DFT results

[PBEsol on HSE06 geometries] monoclinic hafnium oxide, substitutional N on the O site paired with substitutional Mg on the Hf site, charge +2, spin 1/2, on the O site with 3 Hf at a mean 2.08 Å, about C1 symmetry, nucleus: O with 1 N at 1.31 Å and 2 Hf at 2.15 to 2.44 Å, 1.31 Å from the atom with the most spin: isotropic ¹⁷O hyperfine coupling a = -10.1 MHz, axial ¹⁷O hyperfine coupling b (A∥ = a + 2b) = -35.3 MHz, quadrupole coupling eQVzz/h of ¹⁷O = -10.8 MHz, net spin on the atom (in its Voronoi cell) = 0.210 electrons
[PBEsol on HSE06 geometries] InGaZnO4 (IGZO) (P2/m), substitutional Co on the Ga site, Ga and Zn ordered in rows, charge +1, spin 3/2, about Cs symmetry, nucleus: O with 1 Co at 1.84 Å, 1 Ga at 1.93 Å and 1 Zn at 2.04 Å, 1.84 Å from the atom with the most spin, mean of 2 alike (remark: the ground state is unsure): isotropic ¹⁷O hyperfine coupling a = -15.1 MHz, axial ¹⁷O hyperfine coupling b (A∥ = a + 2b) = -2.62 MHz, quadrupole coupling eQVzz/h of ¹⁷O = 4.43 MHz, net spin on the atom (in its Voronoi cell) = 0.243 electrons
[transition-state theory on r2SCAN+rVV10] bare (0001) face of ruthenium, reaction Ru(EtCp)2 → C14H17Ru* + H* (by C-H scission; Ru(EtCp)2 = bis(ethylcyclopentadienyl)ruthenium) at a full inhibitor layer of 1-hexyne (bound by BuCCH → C6H9* + ½ H2; 6.3 per nm²), 1.57 nm² supercell, gas pressure 10 Pa (remark: not checked against measurements; a surface atom is drawn up, over an unknown barrier; from a constrained structure, not a true saddle; with estimated vibrations): Arrhenius activation energy of the reaction from the adsorbed state (250 °C) = 5.28 eV, log10 of the prefactor of the reaction from the adsorbed state in s⁻¹ (250 °C) = 12.8, log10 of the rate constant of the reaction from the adsorbed state in s⁻¹ (250 °C) = -38.1, log10 of the reaction probability per collision (250 °C) = -51.7
[r2SCAN+rVV10] pristine (0001) facet of α-phase Al2O3, C atom (in C5HF6O2; bonded to 3 F and C; one of 2 alike) of reacted hexafluoroacetylacetone (enol) (split into C5HF6O2 (on Al) and H (on O)), surface coverage 0.73 nm⁻² (remark: other products may be lower): shortest bond length C-F = 1.33 Å, longest bond length C-F = 1.35 Å, bond length C-C = 1.55 Å, height above the adsorbate-free surface's top heavy atom = 3.3 Å
[GGA-PBEsol] OH-terminated amorphous SiO2 (4.1 OH nm⁻²), band of the O-H stretch of hydrogen-bonded OH bonded to Si (one mode per cell) at the reacting site after the step O-H* + O-SiCl3* → (O)2SiCl2* + HCl (earlier: SiCl4 binds at O-H and loses Cl as HCl), cell area 1.5 nm² (remark: not checked against measurements; one small patch, and a learned potential made the glass; the product may have lower forms): infrared intensity (per cell, field normal to the surface) = 7.0 km/mol
[LAK + Boltzmann transport with a constant mean free path] Ti2GeC MAX phase (P63/mmc), r2SCAN structure (remark: not checked against measurements): transverse orbital magnetoresistance Δρ/ρ (averaged over three axes, with field times mean free path at 100 T nm) = 0.78 %, transverse orbital magnetoresistance Δρ/ρ (averaged over three axes, with field times mean free path at 1000 T nm) = 21 %, longitudinal orbital magnetoresistance Δρ/ρ (averaged over three axes, with field times mean free path at 100 T nm) = 0.24 %, longitudinal orbital magnetoresistance Δρ/ρ (averaged over three axes, with field times mean free path at 1000 T nm) = 5.9 %
[HSE] Si (silicon), interstitial F atom paired with a substitutional Au atom, charge +1, spin 1/2, about Cs symmetry, nucleus: Au with 6 Si at 2.44 to 2.91 Å and 1 F at 2.57 Å, part of the defect, 2.46 Å from the atom with the most spin (remark: transition-metal guests' couplings missed their lab check): principal ¹⁹⁷Au hyperfine value (smallest in size) = -42.3 MHz, principal ¹⁹⁷Au hyperfine value (middle in size) = -85.7 MHz, principal ¹⁹⁷Au hyperfine value (largest in size) = -87.6 MHz, core-polarization part of the isotropic ¹⁹⁷Au hyperfine coupling = -3.19 MHz
[r²SCAN] WC (tungsten carbide) (P-6m2), interstitial Cu atom (remark: not checked against measurements): solution energy (against bulk Cu) = 6.38 eV